DFT results

Q: What does DFT (PBEsol) give for Cd2In2BiSbSe2 [Pm] (2 + 2 superlattice)?
A: The ΔHf is -0.25 eV per atom.

Task: estimate the optB86b-vdW result for Ta3Ru [Cmcm] (remark: doubtful: it includes the strain energy of another functional's geometry).
Answer: ΔHf -0.23 eV per atom